DFT results

rev-vdW-DF2 predicts that tetragonal GaCuBaGe2 (space group I-4m2) (with the lattice vectors of BaAgGaGe2) has a density of states within about 0.2 eV of the Fermi energy of 0.333 states/eV per atom. WC predicts that tetragonal Ga2Ag2Sr (space group I4/mmm) has a density of states within about 0.2 eV of the Fermi energy of 0.479 states/eV per atom. DFT (PBEsol) gives Y4PAsBi2 (space group P2/m) a density of states within about 0.2 eV of the Fermi energy of 0.207 states/eV per atom, a Voigt–Reuss–Hill shear modulus of 40.68 GPa, a modulus of elasticity (Hill average) of 102.8 GPa, a Hill-averaged Poisson ratio of 0.264, a longitudinal acoustic velocity (polycrystalline average) of 4.273 km s⁻¹ and a transverse elastic wave velocity in the polycrystal of 2.421 km s⁻¹. DFT (r2SCAN) predicts that trigonal CoIrLaO6 (space group P312) has a density of states within about 0.2 eV of the Fermi energy of 0.147 states/eV per atom, a degree of spin polarisation around E_F of -0.51 % and a largest local spin magnetic moment μ_spin of 0.991 Bohr magnetons.